First-principles data

compound, symmetry, method, E_form [eV/atom]
Be2GeSiAs2P2, P1, OFR2, -0.3
trigonal MgSc2SnO6, P-3m1, HSE06, -2.7